First-principles data

According to rev-vdW-DF2, Cu_2 on fully CH3-terminated Si(111) (one CH3 on each top Si atom) (minimum-energy configuration found, non-reacted with the surface) (remark: the same calculation in r2SCAN+rVV10 missed its lab check; an atom lies within the surface; may include a change of the surface itself; the lowest form lies wholly beneath the top layer; a much lower form may have been missed; the flat form isn't level) has a −E_form per atom of the adsorbed cluster, relative to isolated adatoms (positive = stable) of 0.03 eV, a dissociation energy for loss of one atom as an isolated adatom of 0.07 eV, an excess energy per atom relative to the bulk metal of 1.83 eV and an average binding energy per atom of the supported cluster, free-atom reference (positive = bound) of 1.76 eV.

At the rev-vdW-DF2 level, a supported Mn_2 cluster on bare GaN(10-10) (minimum-energy configuration found, non-reacted with the surface) (remark: the same calculation in r2SCAN+rVV10 missed its lab check; the intact adatom is only metastable) shows a −E_form per atom of the adsorbed cluster, relative to isolated adatoms (positive = stable) of 0.19 eV and a dissociation energy for loss of one atom as an isolated adatom of 0.38 eV.